Calculated properties

crystal & symmetry & experiment & theory & result \\
\hline
BaGaF5 & P212121 & - & r²SCAN+rVV10 & ρ_calc 5.29 g/cm^3; decomposition energy (negative if stable) -86 meV atom⁻¹; cohesive energy (E_coh) 4.96 eV/atom \\
indium hafnium nitride (InHf3N2) & P-6m2 & - & DFT (r2SCAN) & ρ_calc 12.55 g/cm^3; decomposition energy (negative if stable) 70 meV atom⁻¹; cohesive energy (E_coh) 6.56 eV/atom; Fermi-level density of states 0.48 per eV per atom \\
potassium monoferrite & I-42d & - & DFT (r2SCAN) & ρ_calc 3.39 g/cm^3; decomposition energy (negative if stable) 7 meV atom⁻¹; cohesive energy (E_coh) 4.59 eV/atom \\
lead indium sulfide (PbIn2S4) & Pnma & PbIn2S4 (monoclinic): density 5.23 g/cm³ (calculated from X-ray cell) & r²SCAN+rVV10 & ρ_calc 6.04 g/cm^3; decomposition energy (negative if stable) -7 meV atom⁻¹; cohesive energy (E_coh) 3.73 eV/atom \\
MAX-phase niobium germanium carbide & - & density 7.7 g/cm³ (theoretical density from lattice parameters) & DFT (r2SCAN) & ρ_calc 7.82 g/cm^3; decomposition energy (negative if stable) -8 meV atom⁻¹; cohesive energy (E_coh) 6.67 eV/atom; Fermi-level density of states 0.33 per eV per atom \\
nickel platinum boride (Ni2PtB) & Cmcm & - & DFT (r2SCAN) & ρ_calc 12.86 g/cm^3; decomposition energy (negative if stable) 13 meV atom⁻¹; cohesive energy (E_coh) 5.54 eV/atom; Fermi-level density of states 0.48 per eV per atom \\
KTa3S6 & P-62m & - & DFT-PBEsol & ρ_calc 5.52 g/cm^3; decomposition energy (negative if stable) -30 meV atom⁻¹; Fermi-level density of states 0.45 per eV per atom \\
lanthanum cobalt antimonide (LaCoSb2) & P4/nmm & - & DFT-PBEsol & ρ_calc 7.82 g/cm^3; decomposition energy (negative if stable) 40 meV atom⁻¹; Fermi-level density of states 0.62 per eV per atom \\
zirconium titanium nitride (ZrTiN) & I4_1md & - & DFT (r2SCAN) & ρ_calc 5.79 g/cm^3; decomposition energy (negative if stable) 93 meV atom⁻¹; cohesive energy (E_coh) 6.38 eV/atom; Fermi-level density of states 0.43 per eV per atom \\
InNb3O9 & P21 & - & DFT (r2SCAN) & ρ_calc 5.66 g/cm^3; decomposition energy (negative if stable) 58 meV atom⁻¹; cohesive energy (E_coh) 6.29 eV/atom \\
platinum arsenide (PtAs) & P-3m1 & - & DFT (r2SCAN) & ρ_calc 11.56 g/cm^3; decomposition energy (negative if stable) 54 meV atom⁻¹; cohesive energy (E_coh) 4.67 eV/atom; Fermi-level density of states 0.36 per eV per atom \\
Nd2(CN2)NCl & Cmmm & - & r²SCAN+rVV10 & ρ_calc 5.25 g/cm^3; decomposition energy (negative if stable) -48 meV atom⁻¹ \\